DFT results

BaSn4O2(BO3)2 [No. 2] by r²SCAN -> magnetization M 0.00 μ_B/atom
Ba3Mg8Ge6 (barium magnesium germanide) [No. 139] by r²SCAN -> magnetization M 0.00 μ_B/atom
KNbSiO5 [No. 8] by r²SCAN -> magnetization M 0.00 μ_B/atom
Mg3Pd3InSb2 (magnesium palladium indium antimonide) [No. 156] by r²SCAN -> magnetization M 0.00 μ_B/atom
Nb2S4IBr3 [Cm] by r2SCAN+rVV10 -> magnetization M 0.00 μ_B/atom
intermetallic LiMgCd [No. 156] by r²SCAN -> magnetization M 0.00 μ_B/atom
IrBe2 [P4/nmm] by GGA-PBEsol -> magnetization M 0.00 μ_B/atom
Mg3Ir2H4 (magnesium iridium hydride) [No. 65] by GGA-PBEsol -> magnetization M 0.00 μ_B/atom